{"compound": "monoclinic zirconium oxide", "space_group": "P21/c, No. 14", "system": "C dopant on an O site, charge +3, spin 1/2, on the O site with 3 Zr at a mean 2.09 Å, about C1 symmetry, nucleus: Zr with 7 O at 2.09 to 2.23 Å, 2.92 Å from the atom with the most spin", "method": "HSE06", "remark": "the isotropic part lacks core polarization", "⁹¹Zr dipolar hyperfine term T (A∥ = a_iso + 2T) [MHz]": -1.76}